Calculated properties

Within LDA, polar o-HfO2 with 6.25% of the cations replaced by Gd and 1.56% of the O sites left vacant as compensation (cell relaxed to zero stress, single Hf30Gd2O63 SQS, all units switched together through Pbcm, oxygen penetrating the cation planes) (remark: the same calculation in r2SCAN+rVV10 missed its lab check; real films switch at far lower fields) is found to have a homogeneous-switching coercive field from the path's steepest slope, forward of 18.9 MV/cm and an ideal coercive field from the steepest point of the switching energy profile, backward of 18.7 MV/cm.
Within r2SCAN, polar o-ZrO2 with 6.25% of the cations replaced by Sb and 1.56% of the O sites left vacant as compensation (0 GPa, one Zr30Sb2O63 quasirandom supercell, spatially uniform +P to −P switching, tetragonal pathway) (remark: the same calculation in r2SCAN+rVV10 missed its lab check; real films switch at far lower fields) is found to have a homogeneous-switching coercive field from the path's steepest slope, forward of 16.3 MV/cm and an ideal coercive field from the steepest point of the switching energy profile, backward of 6.5 MV/cm.
Within r2SCAN, Si-substituted polar orthorhombic ZrO2 (6.25% of cation sites) with plane-by-plane dopant filling of adjacent cation planes normal to the Pca2_1 c axis (free of stress, Zr30Si2O64 per cell, coherent 180° polarization switching through the tetragonal (t) phase) (remark: the same calculation in r2SCAN+rVV10 missed its lab check; real films switch at far lower fields) is found to have a homogeneous-switching coercive field from the path's steepest slope, forward of 19.5 MV/cm and an ideal coercive field from the steepest point of the switching energy profile, backward of 18.4 MV/cm.
Sn-alloyed polar Pca2₁ ZrO2 with Sn on 12.5% of cation sites (cell relaxed to zero stress, single Zr28Sn4O64 SQS, all units switched together through Pbcm, oxygen penetrating the cation planes) was studied in PBEsol (remark: the same calculation in r2SCAN+rVV10 missed its lab check; real films switch at far lower fields), where its homogeneous-switching coercive field from the path's steepest slope, forward equals 13.5 MV/cm and its ideal coercive field from the steepest point of the switching energy profile, backward equals 13.6 MV/cm.
Within r2SCAN, wurtzite AlN with 33.3% Lu on the cation sublattice ((0001) layer under equibiaxial strain of -3%, one Al32Lu16N48 special quasi-random cell, domain-wall-free polarity inversion through the h-BN-like layered structure) (remark: the same calculation in r2SCAN+rVV10 missed its lab check; real films switch at far lower fields) is found to have a homogeneous-switching coercive field from the path's steepest slope, forward of 44.7 MV/cm and an ideal coercive field from the steepest point of the switching energy profile, backward of 45.2 MV/cm.
polar o-Hf0.5Zr0.5O2 with 3.12% of the cations replaced by Ca and 1.56% of the O sites left vacant as compensation (film orientation (111), biaxial strain +1%, one Zr16Hf15CaO63 SQS, switching path: uniform, via tetragonal) was studied in r²SCAN+rVV10 (remark: this method missed its lab check; real films switch at far lower fields), where its homogeneous-switching coercive field from the path's steepest slope, forward equals 10.4 MV/cm and its ideal coercive field from the steepest point of the switching energy profile, backward equals 7.6 MV/cm.
Within PBEsol, polar orthorhombic (Pca21) ZrO2 with Ca on 3.12% of the cation sites and compensating vacancies on 1.56% of the O sites ((111) film at +2% biaxial strain, one quasi-random Zr31CaO63 cell, uniform polarization reversal with oxygen crossing the cation planes, through Pbcm) (remark: the same calculation in r2SCAN+rVV10 missed its lab check; real films switch at far lower fields) is found to have a homogeneous-switching coercive field from the path's steepest slope, forward of 16.2 MV/cm and an ideal coercive field from the steepest point of the switching energy profile, backward of 15.1 MV/cm.
Ce-alloyed polar Pca2₁ HfO2 with Ce on 6.25% of cation sites (film orientation (111), biaxial strain +1%, one Hf30Ce2O64 SQS, switching path: uniform, via tetragonal) was studied in r2SCAN (remark: the same calculation in r2SCAN+rVV10 missed its lab check; real films switch at far lower fields), where its homogeneous-switching coercive field from the path's steepest slope, forward equals 15.4 MV/cm and its ideal coercive field from the steepest point of the switching energy profile, backward equals 15.6 MV/cm.
Within PBEsol, polar o-ZrO2 co-doped on the cation sublattice with In (12.5%) and Nb (12.5%) (0 GPa, one Zr24In4Nb4O64 quasirandom supercell, spatially uniform +P to −P switching, tetragonal pathway) (remark: the same calculation in r2SCAN+rVV10 missed its lab check; real films switch at far lower fields) is found to have a homogeneous-switching coercive field from the path's steepest slope, forward of 7.1 MV/cm and an ideal coercive field from the steepest point of the switching energy profile, backward of 10.2 MV/cm.
Pca2₁ HfO2 ((011)-oriented layer strained biaxially by -2%, whole-crystal polarization flip in which oxygen goes through the planes of metal atoms, by way of Pbcm) was studied in PBEsol (remark: the same calculation in r2SCAN+rVV10 missed its lab check; real films switch at far lower fields), where its homogeneous-switching coercive field from the path's steepest slope, forward equals 18.1 MV/cm and its ideal coercive field from the steepest point of the switching energy profile, backward equals 18.1 MV/cm.
Within LDA, polar orthorhombic (Pca21) ZrO2 with Y on 6.25% of the cation sites, Ce on 3.12% of the cation sites and compensating vacancies on 1.56% of the O sites (stress-free, one quasi-random Zr29Y2CeO63 cell, uniform polarization reversal through the tetragonal structure) (remark: the same calculation in r2SCAN+rVV10 missed its lab check; real films switch at far lower fields) is found to have a homogeneous-switching coercive field from the path's steepest slope, forward of 8.3 MV/cm and an ideal coercive field from the steepest point of the switching energy profile, backward of 8.1 MV/cm.
polar o-HfO2 with 6.25% of the cations replaced by Fe and 1.56% of the O sites left vacant as compensation (cell relaxed to zero stress, single Hf30Fe2O63 SQS, all units switched together through Pbcm, oxygen penetrating the cation planes) was studied in r2SCAN (remark: the same calculation in r2SCAN+rVV10 missed its lab check; real films switch at far lower fields), where its homogeneous-switching coercive field from the path's steepest slope, forward equals 16.7 MV/cm and its ideal coercive field from the steepest point of the switching energy profile, backward equals 16.5 MV/cm.
wz-ZnO with 2.08% of the O sites vacant and no compensating defects (stress-free conditions, Zn48O47 computational cell, concerted polarization reversal of the whole cell via the layered hexagonal geometry) was studied in LDA (remark: the same calculation in r2SCAN+rVV10 missed its lab check; real films switch at far lower fields), where its homogeneous-switching coercive field from the path's steepest slope, forward equals 20.9 MV/cm and its ideal coercive field from the steepest point of the switching energy profile, backward equals 20.9 MV/cm.
Within PBEsol, wurtzite Al0.67Sc0.33N with 8.33% B on the cation sublattice ((0001) layer under equibiaxial strain of -3%, one Al28Sc16B4N48 special quasi-random cell, domain-wall-free polarity inversion through the h-BN-like layered structure) (remark: the same calculation in r2SCAN+rVV10 missed its lab check; real films switch at far lower fields) is found to have a homogeneous-switching coercive field from the path's steepest slope, forward of 27.9 MV/cm and an ideal coercive field from the steepest point of the switching energy profile, backward of 26.6 MV/cm.
Gd,Sc-codoped polar orthorhombic (Pca2_1) ZrO2 with Gd on 3.12% and Sc on 3.12% of the cation sites and compensating vacancies on 1.56% of the O sites (cell relaxed to zero stress, single Zr30GdScO63 SQS, all units switched together through Pbcm, oxygen penetrating the cation planes) was studied in r²SCAN+rVV10 (remark: this method missed its lab check; real films switch at far lower fields), where its homogeneous-switching coercive field from the path's steepest slope, forward equals 14.7 MV/cm and its ideal coercive field from the steepest point of the switching energy profile, backward equals 14.1 MV/cm.
Within r²SCAN+rVV10, (Sr, Zr)-codoped w-GaN with Sr on 8.33% and Zr on 8.33% of cation sites (0 GPa, one Ga40Sr4Zr4N48 quasirandom supercell, spatially uniform +P to −P switching through P6_3/mmc) (remark: this method missed its lab check; real films switch at far lower fields) is found to have a homogeneous-switching coercive field from the path's steepest slope, forward of 33.9 MV/cm and an ideal coercive field from the steepest point of the switching energy profile, backward of 30.4 MV/cm.
(Zn, Ti)-codoped w-AlN with Zn on 12.5% and Ti on 12.5% of cation sites (0 GPa, one Al36Zn6Ti6N48 quasirandom supercell, spatially uniform +P to −P switching through P6_3/mmc) was studied in r²SCAN+rVV10 (remark: this method missed its lab check; real films switch at far lower fields), where its homogeneous-switching coercive field from the path's steepest slope, forward equals 21.3 MV/cm and its ideal coercive field from the steepest point of the switching energy profile, backward equals 21.5 MV/cm.
Within PBEsol, wurtzite Ga0.75Sc0.25N with 4.17% La on the cation sublattice (0 GPa, one Ga34Sc12La2N48 quasirandom supercell, spatially uniform +P to −P switching through P6_3/mmc) (remark: the same calculation in r2SCAN+rVV10 missed its lab check; real films switch at far lower fields) is found to have a homogeneous-switching coercive field from the path's steepest slope, forward of 22.7 MV/cm and an ideal coercive field from the steepest point of the switching energy profile, backward of 22.8 MV/cm.
wurtzite GaN with 16.7% Er on the cation sublattice (0 GPa, one Ga40Er8N48 quasirandom supercell, spatially uniform +P to −P switching through P6_3/mmc) was studied in PBEsol (remark: the same calculation in r2SCAN+rVV10 missed its lab check; real films switch at far lower fields), where its homogeneous-switching coercive field from the path's steepest slope, forward equals 29.3 MV/cm and its ideal coercive field from the steepest point of the switching energy profile, backward equals 29.2 MV/cm.
polar orthorhombic (Pca21) Hf0.75Zr0.25O2 (stress-free, one quasi-random Hf24Zr8O64 cell, uniform polarization reversal with oxygen crossing the cation planes, through Pbcm) was studied in LDA (remark: the same calculation in r2SCAN+rVV10 missed its lab check; real films switch at far lower fields), where its homogeneous-switching coercive field from the path's steepest slope, forward equals 17.2 MV/cm and its ideal coercive field from the steepest point of the switching energy profile, backward equals 17.2 MV/cm.
polar o-HfO2 co-doped on the cation sublattice with In (12.5%) and Nb (12.5%) (stress-free, one SQS (Hf24In4Nb4O64), homogeneous switching, polar layers become spacers and spacers become polar) was studied in r²SCAN+rVV10 (remark: this method missed its lab check; real films switch at far lower fields), where its homogeneous-switching coercive field from the path's steepest slope, forward equals 12.1 MV/cm and its ideal coercive field from the steepest point of the switching energy profile, backward equals 12.5 MV/cm.
polar o-Hf0.5Zr0.5O2 with 12.5% of the cations replaced by Bi and 3.12% of the O sites left vacant as compensation (0 GPa, one Hf14Zr14Bi4O62 quasirandom supercell, spatially uniform +P to −P switching, tetragonal pathway) was studied in LDA (remark: the same calculation in r2SCAN+rVV10 missed its lab check; real films switch at far lower fields), where its homogeneous-switching coercive field from the path's steepest slope, forward equals 9.2 MV/cm and its ideal coercive field from the steepest point of the switching energy profile, backward equals 6.8 MV/cm.
Sn-alloyed polar Pca2₁ HfO2 with Sn on 25% of cation sites (0 GPa, one Hf24Sn8O64 quasirandom supercell, spatially uniform +P to −P switching, tetragonal pathway) was studied in LDA (remark: the same calculation in r2SCAN+rVV10 missed its lab check; the tetragonal structure is distorted; real films switch at far lower fields), where its homogeneous-switching coercive field from the path's steepest slope, forward equals 18.6 MV/cm and its ideal coercive field from the steepest point of the switching energy profile, backward equals 12.6 MV/cm.
wurtzite GaN with 8.33% Y on the cation sublattice (0 GPa, one Ga44Y4N48 quasirandom supercell, spatially uniform +P to −P switching through P6_3/mmc) was studied in r2SCAN (remark: the same calculation in r2SCAN+rVV10 missed its lab check; real films switch at far lower fields), where its homogeneous-switching coercive field from the path's steepest slope, forward equals 35.3 MV/cm and its ideal coercive field from the steepest point of the switching energy profile, backward equals 35.1 MV/cm.